Computed values

With DFT-PBEsol, we obtain for the (110) surface of MgNb2Rh3 in P4/mmm (6.2 Å film) a surface energy per unit area of 2.2 J m-2.